[r2SCAN meta-GGA] rhombohedral ordered CdTe₀.₇₅S₀.₂₅ [R3m]: volume = 32.6 Å³/atom
[r2SCAN meta-GGA] Sc3ReO [R-3c]: formation energy = -1.28 eV/atom
[r2SCAN+rVV10] SnSb3 [R-3m]: density = 6.72 g/cm³, energy above competing phases = 4 meV/atom, cohesive energy = 2.97 eV/atom, states at Fermi level = 0.28 per eV per atom
[r2SCAN meta-GGA] monoclinic Cu₂Ga₂TeSe₃ [C2], (111̄) facet: surface energy = 0.39 J/m2
[DFT (PBEsol)] Heusler ScCu2In [Fm-3m]: formation energy = -0.35 eV/atom
[r2SCAN meta-GGA] Ti5InAl4 [P4/mmm]: width of the hyperbolic range of photon energy = 0.00 eV, chroma C* = 2, lightness L* = 76.1, redness a* = -1, yellowness b* = 2, least plasma energy over polarisations = 2.41 eV
[DFT (PBEsol)] monoclinic Hf₃C₂O [C2/m], (102̄) facet: work function = 2.75 eV
[HSE06, of the electrons alone, at long wavelengths] hexagonal Li₂O₂ [P6₃/mmc]: birefringence = 0.235, refractive index = 1.634
[r2SCAN meta-GGA] monoclinic SrP₂O₆ [P2₁/c]: volume = 14.2 Å³/atom
[HSE06 hybrid DFT] tetragonal ZnBe₃Te₄ [I4̄2m]: theoretical band gap = 2.75 eV
[HSE06 hybrid DFT] orthorhombic LiO₂: theoretical least direct gap = 2.38 eV
[the bands' velocities (r2SCAN, with PBEsol's spin-orbit correction)] tetragonal Ta₄MoAs₄ [I4/m]: plasma energy in r2SCAN, with any correction for spin-orbit coupling = 2.31 eV
[r2SCAN meta-GGA] tetragonal ScCu₂ [I4/mmm]: net magnetic moment = 0.00 μB/atom
[r2SCAN+rVV10] tetragonal SrTh₂Te₅ [I4/mcm]: formation energy = -1.54 eV/atom
[PBE0] triclinic AuSbF₆ [P1̄]: theoretical band gap = 3.96 eV
[r2SCAN+rVV10] tetragonal Sn₅SbTe₄ [I4/mmm], (001) facet: work function = 4.50 eV
[r2SCAN with independent particles and HSE06's gap, at long wavelengths] rhombohedral ordered Mg₀.₅Hg₀.₅O [R3̄m]: long-wave birefringence by independent particles = 0.348, long-wave refractive index by independent particles = 2.18
[HSE06 hybrid DFT] tetragonal CaDy₂S₄ [I4̄2d]: electronic permittivity = 6.57, lowest optical vibration at Γ = 57 cm⁻¹, highest vibration at Γ, with the longitudinal shift = 321 cm⁻¹
[r2SCANh] Cu3MgFe2O8 [C2/m]: net magnetic moment = 0.36 μB/atom
[r2SCAN meta-GGA] monoclinic Cr₂TiTe₄ [C2/m], (301̄) facet: surface energy = 0.38 J/m2
[r2SCAN meta-GGA] monoclinic ZnAs₂, (110) facet: surface energy = 0.45 J/m2
[r2SCAN+U] hexagonal Zn₂Mo₃O₈ [P6₃mc]: share of the heat-carrying phonons' scattering that is by four-phonon collisions at 300 K by the Boltzmann equation in r2SCAN+U = 4.8 %
[r2SCAN+rVV10] half-Heusler ScNiBi: lattice thermal conductivity in its best direction at 300 K by the Boltzmann equation in r2SCAN = 12.04 W/(m K)
[a model fitted to full electron-phonon transport (PBEsol, on bands fitted to HSE06's, with spin-orbit coupling)] monoclinic SrAuO₂ [C2/m] (remark: not converged): best power factor with electrons, as a mean over directions, by a model fitted to full matrix elements = 4.8 μW/(cm K²)
[r2SCAN+U] monoclinic RbGdW₂O₈ [C2/c] (remark: the magnetic order is undecided): largest atomic moment = 6.87 μB, magnetisation = 0.00 T, lead of parallel spins over the best other order = 0.0 meV per magnetic atom
[r2SCAN meta-GGA] TiMo3Mn2B4 [Amm2]: volume = 10.7 Å³/atom
[Boltzmann equation in the hybrid HSE06, with O's mass set to 32] tetragonal BaTa₄O₆ [P4/mmm], temperature: 300, mass of: O, mass: 32.0 (remark: without scattering by electrons; metallic, and in good metals electrons carry most of the heat; the lattice part leaves out scattering by electrons, so may be too high): lattice thermal conductivity along b at 300 K by the Boltzmann equation in HSE06, with one element's mass changed = 12.37 W/(m K), lattice thermal conductivity along c at 300 K by the Boltzmann equation in HSE06, with one element's mass changed = 5.94 W/(m K)
[r2SCAN+U] Ba5Y8Mn4O21 [I4/m]: largest atomic moment = 3.97 μB, magnetisation = 0.00 T, lead of parallel spins over the best other order = -5 meV per magnetic atom
[r2SCAN meta-GGA] Pd2CuSi4 [R-3m]: formation energy = -0.14 eV/atom
[r2SCAN+U] orthorhombic K₂TiO₃ [Cmcm]: share of the heat-carrying phonons' scattering that is by four-phonon collisions at 300 K by the Boltzmann equation in r2SCAN+U = 26.1 %
[r2SCAN+D4] triclinic Sb₄Cl₁₃F₇ [P1]: volume = 25.8 Å³/atom
[r2SCAN meta-GGA] YHfN2 [R-3m]: theoretical band gap = 0.00 eV